First-principles data

DD-r²SCANH with spin-orbit coupling run on Al1 Sb1 Te1 Zn1 (R3m) finished: calculated bandgap energy = 1.95 eV
hybrid DFT (HSE06) run on ZnGeO3 ilmenite finished: calculated bandgap energy = 4.43 eV